When tetrakis(dimethylamido)hafnium adsorbed on a full inhibitor layer of benzotriazole (bound by benzotriazole → C6H5N3*; 2.0 per nm²) on clean W(110) surface (in-plane cell area 1.48 nm²) is calculated with rev-vdW-DF2//r2SCAN+rVV10 (remark: not checked against measurements), the non-dissociative adsorption energy (negative if bound) is -0.94 eV.
When one Co atom on a substrate-free 1T-PtSe2 single layer with an isolated Se vacancy in the upper atomic plane of Se is calculated with HSE06+rVV10 on r2SCAN+rVV10 geometries (remark: not checked against measurements; from below, a trap on the path costs more to leave; assumes that the spin changes freely), the Eb(top→bottom) through the sheet, referenced to the landing site is 1.90 eV and the penetration barrier from below, relative to the landing site is 0.94 eV.
When an H guest atom in an interstitial hole of the asymmetric 70° (10 -6 -4 1)/(8 -6 -2 -9) grain boundary of A3 (hcp) Ru (site 14 of 112, sorted from most to least stable with an ML potential, 0.99 solute atoms nm⁻²) is calculated with r²SCAN (remark: not checked against measurements), the solute energy relative to that at its most favourable site in bulk Ru (negative values indicate a segregation tendency) is -0.27 eV.
When the Se interstitial defect inside an unsupported 2H-WSe2 monolayer with 4% in-plane biaxial tensile strain is calculated with r2SCAN+rVV10 + SOC (remark: such values missed their lab check), the charge-state transition level (2+/+) referenced to the VBM is -0.59 eV, the charge-state transition level (2+/+) under the CBM is 1.55 eV and the (+2/+1) charge transition level relative to the vacuum level is -5.85 eV.
When a free-standing (101) film of 6 cation layers cut from tetragonal (P42/nmc) HfO2 (indexed on a 3.6 × 3.6 × 5.2 Å cell, bare, doped with 2 Sc for Hf and 1 O vacancy per 45 Å² cell, dopants in the outermost cation layer) is calculated with one-shot HSE06 on r2SCAN+rVV10 orbitals and geometries (remark: the same calculation in r2SCAN+rVV10 missed its lab check; includes the doped film's leaving its phase; includes the doped film's leaving its phase with the dopants in the middle), the segregation energy from the film's middle (negative if favorable) is -0.370 eV per Sc.
When an F atom (bonded to Mo; F-Mo 1.86 Å) of intact adsorbed MoF6 on bare Ir(111) (coverage 0.98 per nm²) is calculated with PBEsol ΔSCF on r2SCAN+rVV10 geometries (remark: its lab check passed, but had no case like this; partly dissociated, with a bond stretched by over 18%; a charge-transfer final state, so the main line may lie higher), the F 1s core-level binding energy relative to EF (calibrated against one experimental peak) is 683.00 eV.
When the complex formed by an oxygen-site vacancy and lithium substituting for zinc in InGaZnO4 (#10) (ordered-cation model, O site with local environment In×3, Zn×1, mean 2.12 Å, N↑ − N↓ equivalent to 1 μB at q = 0 and 0 μB at q = -1) is calculated with HISS (remark: one charge is never the lowest (negative U); such values missed their lab check), the energy released on relaxing charge state 0 from the equilibrium geometry of charge state -1 to its own is 1.14 eV, the Huang–Rhys factor S for relaxation in charge state 0 from the geometry of charge state -1 is 45, the ħΩ (charge 0, 0/-1 configuration coordinate) is 21 meV, the energy released on relaxing charge state -1 from the equilibrium geometry of charge state 0 to its own is 0.94 eV, the Huang–Rhys factor S for relaxation in charge state -1 from the geometry of charge state 0 is 34 and the ħΩ (charge -1, 0/-1 configuration coordinate) is 22 meV.
When the band of the O-H stretch of OH bonded to Si (one mode per cell) at the reacting site after the step Mo(CO)6 → Mo(CO)5* + CO on Q³ α-cristobalite SiO2(101) surface (4.9 SiOH nm⁻²) (1.6 nm² per periodic cell) is calculated with r2SCAN+rVV10 (remark: the product may have lower forms), the average interatomic distance in the bonds that stretch is 0.960 Å and the axial component of the bond's Cartesian interatomic force constant is 50.7 eV/Å².
When the dissociation of adsorbed CH3CH(CH)NC(CH3)NCH(CH)CH3 into adsorbed CH3CH(C)NC(CH3)NCH(CH)CH3 and H on Co(0001) is calculated with harmonic transition-state theory on r2SCAN+rVV10//rev-vdW-DF2 (remark: the same calculation in rev-vdW-DF2 missed its lab check on barriers; its magnetic state may differ from rev-vdW-DF2's), the log₁₀ of the forward rate constant kf (s⁻¹) at 200 °C is 4.2, the log₁₀ of the forward rate constant kf (s⁻¹) at 300 °C is 5.8, the log₁₀ of the forward rate constant kf (s⁻¹) at 400 °C is 6.9 and the log10 of the reverse rate constant in s⁻¹ at 300 °C, per site at unit coverages is 9.4.
When Si substituting for Mo at the tetragonal MoSi2(110)/Ta-terminated WC-type TaN(0001) coincidence interface (antisite occupying an Mo site 0.9 Å from the interface plane, one per 0.71 nm², surface cells matched 4:9, rotated by 0.1°, TaN strained 2.8% and 2.5%) is calculated with r²SCAN (remark: not checked against measurements; an idealized interface, with no sites tried inside the TaN), the E_seg relative to a substitutional site in bulk MoSi2 (negative if bound) is -2.34 eV.
When the gas-phase reaction Pd(dmp)2 → Pd(dmp) + dmp (dmp: 3-dimethylaminopropyl) is calculated with a collision-limit estimate on ωB97M-V//PBE0-D3(BJ) (remark: not checked against measurements; unsure, as CCSD(T) disagrees), the log10 of the upper-bound first-order rate constant (s⁻¹) in the high-pressure limit at 200 °C is -13.8, the log10 of the upper-bound first-order rate constant (s⁻¹) in the high-pressure limit at 300 °C is -7.4 and the log10 of the upper-bound first-order rate constant (s⁻¹) in the high-pressure limit at 400 °C is -2.9.
We ran rev-vdW-DF2 on SiF4_ad → SiF3_ad + F_ad on RhSi(011) (MnP-type, Si-terminated, axes b < a < c) and found that its d(F–Si) at the transition state for the bond being cleaved is 1.73 Å, its magnitude of the TS imaginary frequency with the slab atoms held fixed is 111 cm^-1, its net Bader charge of the adsorbate at the transition state is -0.43 e and its ZPE difference between transition state and initial state is -0.04 eV.